Mo2STe3 (P-6m2), W substituting for Mo (site 1 of 3), 1 in 12 by BEEF-vdW => energy of substitution 0.2 eV
B1 AlN, point defect As_Al, sublattice concentration 1/27 by r2SCAN meta-GGA => energy of substitution 7.3 eV
C15 ScNi₂, point defect Zr_Sc, sublattice concentration 1/8 by GGA-PBEsol => energy of substitution 0.2 eV
HfFe₄Pt (F-43m), point defect Ta_Hf, sublattice concentration 1/4 by rMS-RPBEl (remark: doubtful: it includes the strain energy of another functional's geometry) => energy of substitution 0.5 eV
MgZn5Te6 (P3m1), Sb substituting for Te (site 5 of 6), 1 in 18 by r2SCAN meta-GGA => energy of substitution 1.7 eV
In₆P₂AsSb₃ (Pmm2), point defect Cd_In (site 6 of 6), sublattice concentration 1/12 by HSE06 hybrid DFT (remark: doubtful: it includes the strain energy of another functional's geometry) => energy of substitution 0.7 eV
BaBi₄O₆Cl₂ (I4/mmm), point defect Br_Cl, sublattice concentration 1/4 by r2SCAN meta-GGA (remark: doubtful: it includes the strain energy of another functional's geometry) => energy of substitution 0.3 eV
CaMg2Pd9 (P4/mmm), Au substituting for Pd (site 3 of 4), 1 in 18 by BLYP (remark: doubtful: it includes the strain energy of another functional's geometry) => energy of substitution -0.2 eV
TaNb₂Rh₃ (P4/mmm), vanadium incorporated on the Ta sublattice, sublattice concentration 1/4 by OFR2 (remark: doubtful: it includes the strain energy of another functional's geometry) => energy of substitution 0.2 eV
Sn₄GeSi₇ (P1), point defect Bi_Sn (site 2 of 4), sublattice concentration 1/12 by GGA-PBEsol => energy of substitution 0.8 eV
Na2Ge3P3 (P-1), Ba substituting for Na (12-fold site), 1 in 8 by r2SCAN meta-GGA => energy of substitution -0.4 eV
PdIn (P6/mmm), point defect Mg_In (site 2 of 2), sublattice concentration 1/18 by GGA-PBEsol (remark: doubtful) => energy of substitution -0.1 eV